{"compound": "MgAg2SiTe4", "space_group": "#82", "method": "r2SCAN", "density [g/cm³]": 5.166, "mean distance to the nearest neighbour [Å]": 2.635, "lattice constant a [Å]": 6.380, "lattice constant c [Å]": 12.30, "mean distance from the Te site to its first shell of neighbours [Å]": 2.537}
{"compound": "AgLaYAl", "space_group": "F-43m", "method": "MS1", "density of states within about 0.2 eV of the Fermi level [states/eV per atom]": 0.856, "mean Fermi velocity [10⁵ m/s]": 2.534}
{"compound": "Sr2CuZnO4", "space_group": "P4/mmm", "method": "HSE06", "theoretical band gap [eV]": 0.00}
{"compound": "Sc3Ni2Ga", "space_group": "P4/mmm", "method": "r2SCAN", "density of states within about 0.2 eV of the Fermi level [states/eV per atom]": 0.611, "Drude plasma energy (mean over directions) [eV]": 5.020, "Drude plasma energy (in the basal plane) [eV]": 5.368, "Drude plasma energy (along c) [eV]": 4.239, "resistivity times mean free path, ρλ (mean over directions) [10⁻¹⁶ Ω m²]": 10.39, "resistivity times mean free path, ρλ (in the basal plane) [10⁻¹⁶ Ω m²]": 9.242}